Computed values

formula & symmetry & theory & G [GPa] & E [GPa] & ν & calculated density [g/cc] & bulk modulus −V(∂P/∂V) [GPa] & A$_{U}$ \\
\hline
SrZr$_{5}$N$_{7}$ & Cmcm, No. 63 & r²SCAN & 114 & 287 & 0.26 & 6.19 & 193 & 0.21 \\
Ca$_{2}$CuP & Amm2, No. 38 & r²SCAN & 35.0 & 86.1 & 0.23 & 3.25 & 52.5 & 0.30 \\
La$_{2}$AuGa$_{7}$ & P4mm, No. 99 & r²SCAN & 34.6 & 90.7 & 0.31 & 7.81 & 79.8 & 0.80 \\
MoSi2-type Hf2Cu & I4/mmm & r²SCAN & 60.5 & 157 & 0.29 & 12.6 & 126 & 0.22 \\
2H-LiNbS$_{2}$ & - & r²SCAN & 61.5 & 149 & 0.21 & 4.29 & 84.5 & 0.27 \\
Au5ZnBi & P4/mmm & r²SCAN & 23.9 & 66.7 & 0.40 & 15 & 110 & 0.80 \\
Hf2NbGa & P4/mmm & r²SCAN & 43.3 & 116 & 0.34 & 11.3 & 125 & 2.4 \\
La$_{2}$Pt$_{6}$Si & P$\bar{3}$m1, No. 164 & r²SCAN & 49.0 & 133 & 0.36 & 14.5 & 158 & 0.70 \\